formula; case; theory; remark; result
SiCl3CH3(ads) → SiCl2CH3(ads) + Cl(ads) on CoSi2(110) with mixed Co/Si termination; -; harmonic transition-state theory on optB88-vdW//rev-vdW-DF2; the same calculation in rev-vdW-DF2 missed its lab check on barriers; "log10 of the forward rate constant in s⁻¹ (200 °C) 4.8; log10 of the forward rate constant in s⁻¹ (300 °C) 6.0; log10 of the forward rate constant in s⁻¹ (400 °C) 6.9; log10 of the backward rate constant in s⁻¹ (300 °C, per site at unit coverages) 0.4; log10 of the reaction probability per collision from the gas (300 °C) -5.4"
the reaction BOC(CH3)(CHC(CH3)(O))* → acac* + B* on Ir(100); acac: acetylacetonate; harmonic transition-state theory on optB88-vdW//rev-vdW-DF2; "the same calculation in rev-vdW-DF2 missed its lab check on barriers; the barrier may be too low, as DFT didn't follow the whole path"; "log10 of the forward rate constant in s⁻¹ (200 °C) 1.1; log10 of the forward rate constant in s⁻¹ (300 °C) 3.3; log10 of the forward rate constant in s⁻¹ (400 °C) 4.8; log10 of the backward rate constant in s⁻¹ (300 °C, per site at unit coverages) 5.0"
the reaction Ru(tmm)(CO)* → Ru(CO)* + tmm* on Al/Ru-terminated RuAl(110); tmm: trimethylenemethane; harmonic transition-state theory on RPBE//rev-vdW-DF2; no saddle, and the path may rise further; "log10 of the forward rate constant in s⁻¹ (200 °C) 4.4; log10 of the forward rate constant in s⁻¹ (300 °C) 5.8; log10 of the forward rate constant in s⁻¹ (400 °C) 6.9; log10 of the backward rate constant in s⁻¹ (300 °C, per site at unit coverages) 12.6"
Rh(CH2CHCH2)(CO)2* ⟶ Rh(CO)2* + CH2CHCH2* on Al/Rh-terminated RhAl(110) with a CH3 areal density of 5.9 per nm²; supercell area of 1.01 nm²; harmonic transition-state theory on rev-vdW-DF2; "this method missed its lab check on clean surfaces' barriers; the barrier may be too high, as the path starts above the reactants' lowest state; the layer rearranges into a higher form than its reference, and a lower one may exist; the saddle is mainly another motion than the bond's breaking; may be too fast, as any rise to the separated fragments isn't counted"; "log10 of the forward rate constant in s⁻¹ (200 °C) -6.3; log10 of the forward rate constant in s⁻¹ (300 °C) -2.9; log10 of the forward rate constant in s⁻¹ (400 °C) -0.5; log10 of the reaction probability per collision from the gas (300 °C, if the layer doesn't block it) -4.3"
splitting of chemisorbed Al(C2H5)F2 into adsorbed Al(C2H5)F and a fluorine adatom on Al-terminated Ni2Al3(10-11); -; harmonic transition-state theory on r²SCAN+rVV10//rev-vdW-DF2; the same calculation in rev-vdW-DF2 missed its lab check on barriers; "log10 of the forward rate constant in s⁻¹ (200 °C) 7.0; log10 of the forward rate constant in s⁻¹ (300 °C) 8.1; log10 of the forward rate constant in s⁻¹ (400 °C) 8.9; log10 of the backward rate constant in s⁻¹ (300 °C, per site at unit coverages) 10.7; log10 of the reaction probability per collision from the gas (300 °C) 0.0"
the reaction Ta(NH2)(Cp)* → TaCp(NH)* + H* on N-terminated ε-TaN(10-11); -; harmonic transition-state theory on rev-vdW-DF2; "this method missed its lab check on barriers; the barrier may be too low, as DFT didn't follow the whole path"; "log10 of the forward rate constant in s⁻¹ (200 °C) 9.5; log10 of the forward rate constant in s⁻¹ (300 °C) 10.1; log10 of the forward rate constant in s⁻¹ (400 °C) 10.5; log10 of the backward rate constant in s⁻¹ (300 °C, per site at unit coverages) -0.1"
reaction ZrHCpCl2* + H* → ZrCpCl2* + H2* on Al-terminated D023-ZrAl3(110); -; harmonic transition-state theory on r²SCAN+rVV10//rev-vdW-DF2; "the same calculation in rev-vdW-DF2 missed its lab check on barriers; a lower minimum lies just before the saddle"; "log10 of the forward rate constant in s⁻¹ (200 °C, per site at unit coverages) -2.1; log10 of the forward rate constant in s⁻¹ (300 °C, per site at unit coverages) 0.6; log10 of the forward rate constant in s⁻¹ (400 °C, per site at unit coverages) 2.6"
reaction Al(dmap)(CH3)* → Al(dmap)* + CH3* on Al-terminated NiAl(100); dmap: 1-dimethylamino-2-propoxide; harmonic transition-state theory on optB88-vdW//rev-vdW-DF2; "the same calculation in rev-vdW-DF2 missed its lab check on barriers; no saddle was found on the path"; "log10 of the forward rate constant in s⁻¹ (200 °C) 9.9; log10 of the forward rate constant in s⁻¹ (300 °C) 10.5; log10 of the forward rate constant in s⁻¹ (400 °C) 10.9; log10 of the backward rate constant in s⁻¹ (300 °C, per site at unit coverages) 6.6"
formation of BHN(C(CH3)(NCH(CH3)2))(CH(CH3)2)* and H* from BH2N(C(CH3)(NCH(CH3)2))(CH(CH3)2)* on the (0001) surface of cobalt; -; harmonic transition-state theory on r²SCAN+rVV10//rev-vdW-DF2; "the same calculation in rev-vdW-DF2 missed its lab check on barriers; a lower, chelated state may have been missed; its magnetic state may differ from rev-vdW-DF2's"; "log10 of the forward rate constant in s⁻¹ (200 °C) 7.7; log10 of the forward rate constant in s⁻¹ (300 °C) 8.5; log10 of the forward rate constant in s⁻¹ (400 °C) 9.1"
the reaction Mo((CH3)3CN)(N(CH3)2)* → Mo((CH3)3CN)* + N(CH3)2* on Mo/Si-terminated tetragonal MoSi2(110); -; harmonic transition-state theory on RPBE//rev-vdW-DF2; -; "log10 of the forward rate constant in s⁻¹ (200 °C) -3.3; log10 of the forward rate constant in s⁻¹ (300 °C) -0.5; log10 of the forward rate constant in s⁻¹ (400 °C) 1.5; log10 of the backward rate constant in s⁻¹ (300 °C, per site at unit coverages) 7.1"
the reaction Rh(acac)(CO)2* → Rh(CH3C(O)CHC(CH2)O)(CO)2* + H* on Rh(111) precovered with 7.6 CO per nm²; 1.57 nm² cell, acac: acetylacetonate; harmonic transition-state theory on RPBE//rev-vdW-DF2; "the barrier may be far too high, as the path may not begin at the reactant's lowest pose; may be too fast, as any rise to the separated fragments isn't counted; the reactant is unbound in this method, so this means little"; "log10 of the forward rate constant in s⁻¹ (200 °C) -13.3; log10 of the forward rate constant in s⁻¹ (300 °C) -9.0; log10 of the forward rate constant in s⁻¹ (400 °C) -6.0"
reaction MoO2(acac)2* + H* → MoO2(acac)* + Hacac* on Mo(321) precovered with 7.8 H per nm²; 1.67 nm² cell, Hacac: acetylacetone (enol), acac: acetylacetonate; harmonic transition-state theory on optB88-vdW//rev-vdW-DF2; "the same calculation in rev-vdW-DF2 missed its lab check on clean surfaces' barriers; the barrier may be far too high, as the path may not begin at the reactant's lowest pose; DFT didn't follow the whole path; may be too fast, as any rise to the separated fragments isn't counted"; "log10 of the forward rate constant in s⁻¹ (200 °C, per site at unit coverages) -2.8; log10 of the forward rate constant in s⁻¹ (300 °C, per site at unit coverages) 0.0; log10 of the forward rate constant in s⁻¹ (400 °C, per site at unit coverages) 2.0"
Hf(NH2)Br3(ads) → Hf(NH)Br3(ads) + H(ads) on HfN(100) with mixed Hf/N termination; -; harmonic transition-state theory on rev-vdW-DF2; this method missed its lab check on barriers; "log10 of the forward rate constant in s⁻¹ (200 °C) 0.1; log10 of the forward rate constant in s⁻¹ (300 °C) 2.4; log10 of the forward rate constant in s⁻¹ (400 °C) 4.0; log10 of the backward rate constant in s⁻¹ (300 °C, per site at unit coverages) -1.5"
reaction Ru(C6H6)(chd)* + O* → Ru(cyclo[CCHCHCHCHCH])(chd)* + OH* on Ru(10-11); chd: 1,3-cyclohexadiene; harmonic transition-state theory on rev-vdW-DF2; this method missed its lab check on barriers; "log10 of the forward rate constant in s⁻¹ (200 °C, per site at unit coverages) 0.3; log10 of the forward rate constant in s⁻¹ (300 °C, per site at unit coverages) 2.6; log10 of the forward rate constant in s⁻¹ (400 °C, per site at unit coverages) 4.2"
reaction Cu(cyclo[CCHCHCHCH])(P(CH3)3)* → Cu(P(CH3)3)* + cyclo[CCHCHCHCH]* on Al/Cu-terminated η2-CuAl(001) (axes b < c < a); -; harmonic transition-state theory on r²SCAN+rVV10//rev-vdW-DF2; the same calculation in rev-vdW-DF2 missed its lab check on barriers; "log10 of the forward rate constant in s⁻¹ (200 °C) 5.5; log10 of the forward rate constant in s⁻¹ (300 °C) 6.8; log10 of the forward rate constant in s⁻¹ (400 °C) 7.8; log10 of the backward rate constant in s⁻¹ (300 °C, per site at unit coverages) 6.0"
reaction Ti(CH3)(Cp)* → Ti(Cp)* + CH3* on Si/Ti-terminated C54-TiSi2(131) (axes a < b < c); -; harmonic transition-state theory on optB88-vdW//rev-vdW-DF2; the same calculation in rev-vdW-DF2 missed its lab check on barriers; "log10 of the forward rate constant in s⁻¹ (200 °C) 2.2; log10 of the forward rate constant in s⁻¹ (300 °C) 4.1; log10 of the forward rate constant in s⁻¹ (400 °C) 5.4; log10 of the backward rate constant in s⁻¹ (300 °C, per site at unit coverages) 9.7"
SiCl2N(C(CH3)(NCH(CH3)2))(CH(CH3)2)* → SiClN(C(CH3)(NCH(CH3)2))(CH(CH3)2)* + Cl* on Ni/Si-terminated NiSi(010) (axes b < a < c); -; harmonic transition-state theory on optB88-vdW//rev-vdW-DF2; the same calculation in rev-vdW-DF2 missed its lab check on barriers; "log10 of the forward rate constant in s⁻¹ (200 °C) 10.5; log10 of the forward rate constant in s⁻¹ (300 °C) 10.9; log10 of the forward rate constant in s⁻¹ (400 °C) 11.2; log10 of the backward rate constant in s⁻¹ (300 °C, per site at unit coverages) 7.3"
reaction Si3H8* → SiH3SiH2SiH2* + H* on Ni-terminated δ-Ni2Si(100) (axes b < a < c) precovered with 13.4 Si per nm²; supercell area of 1.05 nm²; harmonic transition-state theory on RPBE//rev-vdW-DF2; "the surface itself rearranges; the reactant is unbound in this method, so this means little"; "log10 of the forward rate constant in s⁻¹ (200 °C) 5.4; log10 of the forward rate constant in s⁻¹ (300 °C) 6.5; log10 of the forward rate constant in s⁻¹ (400 °C) 7.3"
dissociation of adsorbed SiH3CH3 into adsorbed CH3 and SiH3 on Si-terminated NbSi2(10-12) with 5.2 preadsorbed I atoms per nm²; supercell area of 1.53 nm²; harmonic transition-state theory on optB88-vdW//rev-vdW-DF2; "the same calculation in rev-vdW-DF2 missed its lab check on clean surfaces' barriers; the surface itself rearranges; an adsorbed state may be short-lived; the layer rearranges into a higher form than its reference, and a lower one may exist; a lower path, on which other bonds change too, may exist"; "log10 of the forward rate constant in s⁻¹ (200 °C) -12.6; log10 of the forward rate constant in s⁻¹ (300 °C) -8.7; log10 of the forward rate constant in s⁻¹ (400 °C) -6.0"
SiH3CH3* → SiH2CH3* + H* on TaSi2(10-12), Si-terminated, 3.9 N(CH3)2 nm⁻² precoverage; supercell area of 1.53 nm²; harmonic transition-state theory on optB88-vdW//rev-vdW-DF2; "the same calculation in rev-vdW-DF2 missed its lab check on clean surfaces' barriers; an adsorbed state may be short-lived; the surface itself rearranges; the layer rearranges into a higher form than its reference, and a lower one may exist; getting through the layer probably has a higher barrier"; "log10 of the forward rate constant in s⁻¹ (200 °C) 8.7; log10 of the forward rate constant in s⁻¹ (300 °C) 9.1; log10 of the forward rate constant in s⁻¹ (400 °C) 9.3"
HfF* + H* ⟶ Hf* + HF* over the Si termination of HfSi(210) (axes b < c < a); -; harmonic transition-state theory on RPBE//rev-vdW-DF2; a lower minimum lies just before the saddle; "log10 of the forward rate constant in s⁻¹ (200 °C, per site at unit coverages) -15.7; log10 of the forward rate constant in s⁻¹ (300 °C, per site at unit coverages) -10.7; log10 of the forward rate constant in s⁻¹ (400 °C, per site at unit coverages) -7.2"
reaction Sc(N(CH3)2)3* → Sc(CH3NCH2)(N(CH3)2)2* + H* on Al/Sc-terminated Al3Sc(111) precovered with 10.3 Sc per nm²; supercell area of 2.03 nm²; harmonic transition-state theory on r²SCAN+rVV10//rev-vdW-DF2; "the same calculation in rev-vdW-DF2 missed its lab check on clean surfaces' barriers; may include the slab's own magnetism; the program warned about an electronic state; may be too fast, as any rise to the separated fragments isn't counted"; "log10 of the forward rate constant in s⁻¹ (200 °C) 8.4; log10 of the forward rate constant in s⁻¹ (300 °C) 9.1; log10 of the forward rate constant in s⁻¹ (400 °C) 9.7; log10 of the reaction probability per collision from the gas (300 °C) 0.0"
SiBr3CH3* → SiBr3* + CH3* on TiSi(210) (Si-term., b < c < a); -; harmonic transition-state theory on r²SCAN+rVV10//rev-vdW-DF2; "the same calculation in rev-vdW-DF2 missed its lab check on barriers; only an estimate, as no saddle converged"; "log10 of the forward rate constant in s⁻¹ (200 °C) 2.7; log10 of the forward rate constant in s⁻¹ (300 °C) 4.5; log10 of the forward rate constant in s⁻¹ (400 °C) 5.8; log10 of the backward rate constant in s⁻¹ (300 °C, per site at unit coverages) -0.9; log10 of the reaction probability per collision from the gas (300 °C) -5.8"
the reaction Si2Cl6* → 2 SiCl3* on Co/Si-terminated CoSi(100) precovered with 6.8 Cl per nm²; 1.17 nm² cell; harmonic transition-state theory on rev-vdW-DF2; "this method missed its lab check on clean surfaces' barriers; the layer rearranges into a higher form than its reference, and a lower one may exist; only an estimate, as no saddle converged; may be too fast, as any rise to the separated fragments isn't counted"; "log10 of the forward rate constant in s⁻¹ (200 °C) -25.7; log10 of the forward rate constant in s⁻¹ (300 °C) -19.2; log10 of the forward rate constant in s⁻¹ (400 °C) -14.6; log10 of the reaction probability per collision from the gas (300 °C, if the layer doesn't block it) -32.5"
Al(CH3)2Cl(ads) → Al(CH3)2(ads) + Cl(ads) on θ-CuAl2(001) (Al termination, I precoverage 6.8 nm⁻²); supercell area of 1.46 nm²; harmonic transition-state theory on optB88-vdW//rev-vdW-DF2; "the same calculation in rev-vdW-DF2 missed its lab check on clean surfaces' barriers; the saddle has no imaginary mode on a rigid slab; the surface itself rearranges; may be too fast, as any rise to the separated fragments isn't counted"; "log10 of the forward rate constant in s⁻¹ (200 °C) 3.9; log10 of the forward rate constant in s⁻¹ (300 °C) 5.2; log10 of the forward rate constant in s⁻¹ (400 °C) 6.1"
decomposition of surface-bound SiBrCl to surface-bound SiBr and Cl on Si-terminated ZrSi2(021) (c < a < b); -; harmonic transition-state theory on optB88-vdW//rev-vdW-DF2; "the same calculation in rev-vdW-DF2 missed its lab check on barriers; the saddle is mainly another motion than the bond's breaking"; "log10 of the forward rate constant in s⁻¹ (200 °C) 9.5; log10 of the forward rate constant in s⁻¹ (300 °C) 10.0; log10 of the forward rate constant in s⁻¹ (400 °C) 10.3; log10 of the backward rate constant in s⁻¹ (300 °C, per site at unit coverages) 3.3"
reaction between surface-bound Al(CH3) and H that leaves Al and CH4 adsorbed on the (111) plane of platinum; -; harmonic transition-state theory on rev-vdW-DF2; this method missed its lab check on barriers; "log10 of the forward rate constant in s⁻¹ (200 °C, per site at unit coverages) -3.5; log10 of the forward rate constant in s⁻¹ (300 °C, per site at unit coverages) -0.8; log10 of the forward rate constant in s⁻¹ (400 °C, per site at unit coverages) 1.2; log10 of the backward rate constant in s⁻¹ (300 °C, per site at unit coverages) 4.7"
the reaction Al(EtCp)(CH3)2* → Al(CH3)2* + (EtCp)* on Al/Ir-terminated IrAl(110); -; harmonic transition-state theory on r²SCAN+rVV10//rev-vdW-DF2; "the same calculation in rev-vdW-DF2 missed its lab check on barriers; an adsorbate's ring lies on the surface, and has nearly left its metal"; "log10 of the forward rate constant in s⁻¹ (200 °C) 5.3; log10 of the forward rate constant in s⁻¹ (300 °C) 6.8; log10 of the forward rate constant in s⁻¹ (400 °C) 7.8"